Computed values

YTeBr [P4/nmm] by vdW-DF2 => C33 103.2 GPa, C44 12.85 GPa, Voigt-Reuss-Hill Poisson ratio ν_VRH 0.335, polycrystalline longitudinal sound velocity 3.712 km s⁻¹, S-wave velocity of the polycrystalline material 1.849 km s⁻¹, θD from the mean sound velocity 198.1 K
Ag4Ni [C2/m, monoclinic] by SOGGA (remark: doubtful) => spin polarization ratio near the Fermi energy -6.49 %, largest on-site spin moment 0.074 μ_B
Fe2Pd2Al [R-3m, rhombohedral] by hybrid DFT (HSE06) => net spin moment 1.34 μB per atom
TaMoAuPt [Pmmm, orthorhombic] by PET-OMat-S (machine-learned potential) => formation energy from the elements -0.20 eV atom⁻¹
MgSeO4 [I-4] by SevenNet-l3i5+D3(BJ) (machine-learned potential) => lowest ω_opt(Γ) (< 0 if imaginary) 100.0 1/cm
Y2GeSe [R-3m] by DFT-PBEsol => DOS within ~0.4 eV of EF 0.277 states/eV per atom
Cu2Ga2Se3S [C2] by DFT (r2SCAN) => formation energy from the elements -0.61 eV atom⁻¹
Co2NiCdN [P4/mmm] by WC => net spin moment 0.44 μB per atom
IrRuO4 [Cmmm, orthorhombic], 1/1 SL by HISS => theoretical electronic band gap 0.00 eV
Ti4In3 [P6/mmm] by SCAN+rVV10 => cell volume per atom 18.6 Å³/atom
Hf2NiSi2 [Immm, orthorhombic] by DFT-PBEsol => θD from the mean sound velocity 438.2 K
Y2ZrAl6 [P6/mmm] by DFT (r2SCAN) => volumetric mass density 4.016 g/cm³, mean nearest-neighbour (NN) spacing 2.748 angstrom, length of lattice vector a 7.793 angstrom, lattice parameter c 3.387 angstrom, mean Y-site bond distance (CN = 14) 3.152 angstrom
Sc2CoAg [P4/mmm, tetragonal], at 1.5 gigapascals by DFT (r2SCAN) => (V − V0)/V0 -1.576 %
Ni2AuAg3 [P4/mmm, tetragonal] by DFT (r2SCAN) => volumetric mass density 11.78 g/cm³, mean nearest-neighbour (NN) spacing 2.686 angstrom, length of lattice vector a 2.799 angstrom, lattice parameter c 11.48 angstrom, mean distance between the Ag site and its first-shell neighbors 2.850 angstrom
Al6Pb5 [R-3c, rhombohedral] by DFT-PBEsol => C44 15.23 GPa, Voigt-Reuss-Hill Poisson ratio ν_VRH 0.327, polycrystalline longitudinal sound velocity 3.053 km s⁻¹, S-wave velocity of the polycrystalline material 1.547 km s⁻¹, θD from the mean sound velocity 173.2 K
Zn2STe [P3m1, trigonal], [0001] axis strained uniaxially by -1.5% by DFT (r2SCAN) => strain-induced change in total energy 1.789 meV/atom, stress along the uniaxial loading direction (positive for tension) -1.566 GPa